DFT results

[rev-vdW-DF2] bare CoSi2(111), ending in a Si-Co-Si trilayer, ordered monolayer of the amine C18H39N (R-NH2 → RNH2*, R = octadecyl), grafting density 5.47 molecules/nm², 2 per simulation cell (remark: not checked against measurements; not every molecule is bonded to the surface): ΔE_rxn per molecule (vs uncoated surface + gas, negative if favourable) = -0.91 eV, areal reaction energy ΔE/A (uncoated surface and gas as reference, ΔE < 0 favorable) = -5.0 eV/nm²
[r2SCAN] ZnInGaO₄ (space group R3m, No. 160), substitutional cerium on the indium site, ordered cell, defect charge +1: distance of the cerium atom from its nominal lattice position = 0.05 Å
[HSE06] beta-Ga₂O₃, defect pair of substitutional iron on the gallium site and substitutional zinc on the gallium site, charge 0, spin 2, on the Ga site with 4 O at a mean 1.84 Å and the Ga site with 6 O at a mean 2.00 Å, about C1 symmetry, nucleus: O with 3 Ga at 1.88 to 2.12 Å and 1 Fe at 1.99 Å, 1.99 Å from the atom with the most spin: PAW-sphere p spin population of the atom = 0.019 electrons
[dielectric-dependent r2SCAN hybrid on r2SCAN geometries] Ge (space group Fd-3m), In on Ge's site at the 90° Shockley partial, Burgers vector 1/6⟨112⟩, line along ⟨110⟩, glide plane (111), core structure: glide set, with the double-period reconstruction, one defect per 16.1 Å of line (remark: the same calculation in r2SCAN missed its lab check in Si; an electronic state is unsure): dislocation binding energy of the defect with charge -1, positive if attractive = 0.62 eV
[HSE06 on r2SCAN geometries] amorphous Ga-Zn oxide (Ga:Zn = 2:1), Zn atom (bonded to 4 O; 3.70 Å from the defect) at an O vacancy (charge 0; the missing O was bonded to 3 Ga; nearest metals Ga at 1.4 Å, Ga at 2.2 Å, Ga at 2.8 Å, Zn at 3.3 Å and Ga at 3.3 Å) (remark: such values missed their lab check; a learned potential made the glass): nuclear quadrupole coupling constant C_Q of ⁶⁷Zn = -17.0 MHz
[HSE06 on r2SCAN geometries] InAlP₂ (P-4m2) doped with magnesium to 6.8×10²⁰ cm⁻³ (6.25% of the aluminum sites), atomically ordered alloy, neutral dopants on a regular lattice, r2SCAN cell of the dopant-free crystal, SOC off (remark: not checked against measurements): VBM energy of the doped crystal relative to the pristine VBM, after alignment at the host cores = 0.079 eV, spectral weight retained by the valence band edge = 98 %, proportion of the VBM wavefunction residing on Mg = 0.3 %, host-core-aligned shift of the conduction band minimum (CBM) with doping = 0.052 eV, spectral weight P_Km(k) of the conduction band edge state = 99 %, Mg contribution to the conduction band minimum = 0.3 %
[r2SCAN] NbC (space group Fm-3m, No. 225), substitutional silver on the carbon site, element-rich limits at μ_i = μ_i(pure element) or where a vacancy formation energy reaches zero, other compounds neglected (remark: not checked against measurements): solution energy of Ag under Nb-rich conditions, relative to bulk Ag = 4.79 eV, solution energy of Ag under C-rich conditions, relative to bulk Ag = 4.85 eV
[r2SCAN] alpha-SnO, defect pair of substitutional sodium on the tin site and hydrogen at an interstitial site, charge 0, C1 symmetry, local vibrational mode: the 2nd highest of 3, a bend or wag of H across its bond to O: change in harmonic wavenumber upon deuteration at the defect's H site = -253.8 cm^-1, harmonic frequency ratio r = ω(H)/ω(D) for deuterium substitution of the defect's hydrogen = 1.380, change in harmonic vibrational frequency on ¹⁸O labelling of one ¹⁶O lying 0.98 Å from the H of the defect = -1.4 cm^-1
[DD-PBE0 on HSE06 geometries] monoclinic ZrO₂, substitutional molybdenum on the zirconium site, charge +1, spin 1/2, about C1 symmetry, nucleus: Zr with 7 O at 2.03 to 2.28 Å, 3.32 Å from the atom with the most spin (remark: hardly checked against measurements for such a metal; the isotropic part lacks core polarization): anisotropic component (A∥ − A_iso)/2 of the ⁹¹Zr hyperfine tensor = -0.62 MHz
[HSE06] V_O in a-In-Ga-Sn-O (In:Ga:Sn = 1:1:1), O environment 1In + 2Ga, 3-site mean, E_F at the conduction band edge, with respect to ½O₂ (remark: a learned potential made the glass; not checked against measurements): energy of formation for charge state +2 = 2.57 eV
[ωB97M-V/SMD//B3LYP-D4] first transition state in the aqueous cleavage of the Si-O bond of SiF-O at a corner of the prism Si6O9, on the edge between its two triangles, whose other corners bear H (a cluster model of SiO2) by HF2⁻, 3 further explicit waters, etchant at 1 mol/L, associative path; at this point: Si-F forms: WBI(Si–O_leaving) = 0.71, intrinsic atomic orbital partial charge on the central silicon atom = 1.97 e, IAO atomic charge on the departing O atom = -1.00 e, Wiberg bond index of the forming Si–F bond = 0.18
[r2SCAN+rVV10] Pbcn-phase Hf₀.₅Zr₀.₅O₂ supercell with substitutional doping of 6.25 Sc per 100 cations and 3.12 Cl per 100 anions, unstressed, disorder represented by a single Hf₁₅Zr₁₅Sc₂O₆₂Cl₂ quasirandom cell: mean Sc charge state from Bader partitioning, positive for electron loss = 2.10 e, mean Hf charge state from Bader partitioning, positive for electron loss = 2.73 e, mean Zr charge state from Bader partitioning, positive for electron loss = 2.69 e, mean O charge state from Bader partitioning, positive for electron loss = -1.36 e, mean Cl charge state from Bader partitioning, positive for electron loss = -0.71 e
[r2SCAN+rVV10] capacitor at V = 0 (film: wurtzite Al₀.₆₇Sc₀.₃₃N (0001), both electrodes: TiN (111) with Ti termination), 8 cation planes thick, ordered alloy with zigzag chains of the rarer cation, rock-salt TiN strained to fit the film, single domain, with In in place of all the outermost cations at its top interface, polarized away from the top interface (remark: the same calculation in HSE06 missed its lab check; the electrode is strained by up to 5.6%; an interface reacted): Φ_n (P pointing away from the interface) = 1.94 eV, electron Schottky barrier height with polarization pointing toward the interface = 1.66 eV, hole SBH at the interface on the tail side of the polarization vector = 1.25 eV, hole barrier height for polarization directed toward the interface = 1.52 eV
[B3LYP-D4/C-PCM] second transition state (TS2) on the pathway in which OH⁻ attacks SiH₂(GeH₃)-GeH₃ (a cluster representing SiGe) in water and breaks its Si–Ge bond, 1 further explicit water, etchant at 1 mol/L, associative path; at this point: Si-Ge breaks: internuclear distance of the scissile Si–Ge bond to the leaving group = 2.824 Å, unsigned wavenumber of the imaginary mode = 60 cm^-1
[PBE0-D3(BJ) on r2SCAN+rVV10 geometries] amorphous ZrSiO₄ network, one triplet O2 molecule, at one cell's bottleneck, in a ring of 3 Zr, 2 Si and 5 O atoms, centred 1.95 Å from the nearest atom of the undisturbed glass, closest contact O to O 2.35 Å (remark: not checked against measurements; a learned potential made the glass; bonds of the glass change; the search can miss sites where the gas takes an electron or reacts): gas permeation barrier, taken as the maximum insertion energy along the easiest path through the glass with respect to the free gas = 1.91 eV, energy barrier for diffusion along the easiest path through the glass (highest point minus lowest-energy site) = 1.72 eV
[ωB97M-V//ωB97X-D3(BJ)] the gas-phase protolysis SiBr2(NH2)2 + NH3 → SiBr(NH2)3 + HBr: quantum tunnelling correction factor at 100 °C from the Eckart model for the highest transition state = 1, quantum tunnelling correction factor at 200 °C from the Eckart model for the highest transition state = 1, quantum tunnelling correction factor at 300 °C from the Eckart model for the highest transition state = 1, quantum tunnelling correction factor at 400 °C from the Eckart model for the highest transition state = 1
[HSE06 + one-dimensional multiphonon theory] ordered Hf₀.₅Zr₀.₅O₂ (space group Pc, No. 7), substitutional iron on the hafnium site, N↑ − N↓ equivalent to 6 μB at q = 0 and 5 μB at q = -1 (remark: the same atoms are lower as another defect; the spin is unsure; the host also self-traps holes; from an extrapolated curve; near or past the s-wave limit, so it only shows fast capture; such values missed their lab check badly, and real capture can be far faster): hole trapping cross-section at 300 K, direct multiphonon mechanism, trap charge -1 before capture = 2.5e-13 cm², hole trapping cross-section at 150 K, direct multiphonon mechanism, trap charge -1 before capture = 5.3e-13 cm², hole trapping cross-section at 450 K, direct multiphonon mechanism, trap charge -1 before capture = 1.6e-13 cm², direct multiphonon hole capture coefficient at 300 K for the defect in charge state -1 = 1.9e-06 cm³/s, E_a of the hole-capture cross-section σ_p(T) around 300 K (initial charge state q = -1) = -0.03 eV
[r2SCAN-D4/SMD//B3LYP-D4] the aqueous cleavage of the Mo-N bond of MoO2(OH)-NHMoO2OH (a cluster model of the oxidised surface of a nitride of Mo) by HF with H3O⁺, 3 further explicit waters, etchant at 1 mol/L, its parts already together, a path on which the metal first binds the new group (remark: this method missed its lab check; includes the metal's uptake of water; the metal may hold too few waters; forms with a further bridge, which can be much lower, were left out): free energy of the pre-reaction complex with respect to the isolated reactants at 25 °C = 0.2 kJ mol⁻¹, Gibbs free energy difference ΔG at 25 °C of transition state 1 (Mo-F formation accompanied by H transfer) with respect to the sum of the isolated reactants = 11.8 kJ mol⁻¹, Gibbs free energy change from the separated reactants to the bond-intact intermediate bearing a new non-water ligand on the metal center at 25 °C = -37.1 kJ mol⁻¹, ΔG_TS2 relative to the free reactants (Mo-N breaking, T = 25 °C) = -9.8 kJ mol⁻¹, relative Gibbs energy of the post-reaction complex (25 °C, separated reactants as zero) = -98.9 kJ mol⁻¹
[r2SCAN + T-matrix and Boltzmann transport] wurtzite AlN (space group P6₃mc, No. 186), substitutional platinum on the aluminum site, defect conc. 1E20/cm3, q = +1, 2 unpaired e⁻, directional avg., excl. free-carrier scattering (remark: this method missed its lab check on dopants that give free carriers; leaves out scattering by the defect's spin or reorientation): LTC at 300 K with the defect modelled solely by its mass difference ΔM = 120 W m-1 K-1
[rev-vdW-DF2] OH-terminated α-Al₂O₃(0001) with 15.3 bridging OH nm⁻², band of the O-H stretch of weakly hydrogen-bonded OH bonded to two Al (2 modes per cell) at the reacting site before the step O-H* + O-HfCl3* → (O)2HfCl2* + HCl (earlier: HfCl4 binds at O-H and loses Cl as HCl), cell area 1.4 nm²: average length of the stretching bonds = 0.976 Å
[r2SCAN+rVV10] (Ba, Mo) co-doped monoclinic HfO₂ (P21/c) with 3.12% Ba and 3.12% Mo on the cation sites, unstressed, disorder represented by a single Hf₃₀BaMoO₆₄ quasirandom cell: mean Ba charge state from Bader partitioning, positive for electron loss = 1.53 e, mean Hf charge state from Bader partitioning, positive for electron loss = 2.72 e, mean Mo charge state from Bader partitioning, positive for electron loss = 2.84 e, mean O charge state from Bader partitioning, positive for electron loss = -1.34 e
[PBEsol on r2SCAN+rVV10 geometries] shorted capacitor of wurtzite Al0.67Sc0.33N (0001) on Mo(110) and under Ti-ended TiN(111), 8 cation planes thick, ordered alloy with zigzag chains of the rarer cation, bcc Mo and rock-salt TiN strained to fit the film, abrupt single-domain model (remark: not checked against measurements; the top electrode is strained by up to 5.6%): difference in average electron barrier height of the two interfaces (polarization up minus down) = 0.34 eV, energy difference between the two polarisation directions (upward minus downward) = 0.87 J/m2
[RPBE//rev-vdW-DF2] reaction SiCl* → Cl* + Si* on Si-terminated tetragonal WSi2(112) precovered with 12.1 O per nm², surface cell area 1.24 nm² (remark: not checked against measurements; the surface itself rearranges; the layer rearranges into a higher form than its reference, and a lower one may exist; an adsorbed state may be short-lived; may include a further rebuilding of the surface; the products may have a lower form, or attract): energy change of the surface reaction, each species adsorbed on its own = -0.09 eV
[PBEsol on r2SCAN+rVV10 geometries] TiO₂:Sb (anatase, 4 Sb in place of Ti plus 1 vacant Ti site per 12 f.u.), most favorable arrangement found, P1 symmetry, no external stress, a ≤ b in the ideal anatase frame (remark: not checked against measurements): site-averaged aa component of the Ti Born effective charge tensor = 5.53 e, average Born effective charge of Ti along the b axis = 5.45 e, mean Z*_cc(Ti) = 5.02 e, site-averaged aa component of the Sb Born effective charge tensor = 5.27 e, average Born effective charge of Sb along the b axis = 5.50 e, mean Z*_cc(Sb) = 4.98 e